First-principles data

r2SCAN meta-GGA gives NaIn(SeO4)2 [C2/m] a nearest neighbours (Se–O) of 1.60 Å, a nearest neighbours (In–O) of 2.13 Å and a nearest neighbours (Na–O) of 2.34 Å.
r2SCAN+rVV10 gives C30H28N2O14Zn3 [P-1, no. 2] a nearest neighbours (H–O) of 0.98 Å, a nearest neighbours (H–C) of 1.08 Å, a nearest neighbours (C–O) of 1.26 Å, a nearest neighbours (N–C) of 1.35 Å, a nearest neighbours (C–C) of 1.37 Å and a nearest neighbours (Zn–O) of 1.98 Å.
r2SCAN+rVV10 gives the gadolinium yttrium bromide GdYBr3 [C2/m, no. 12] a nearest neighbours (Gd–Br) of 2.87 Å and a nearest neighbours (Y–Br) of 2.90 Å.
r2SCAN+rVV10 gives BaErCuTe2Se [Cmcm, no. 63] a nearest neighbours (Cu–Se) of 2.53 Å, a nearest neighbours (Cu–Te) of 2.61 Å, a nearest neighbours (Er–Se) of 2.84 Å and a nearest neighbours (Ba–Se) of 3.29 Å.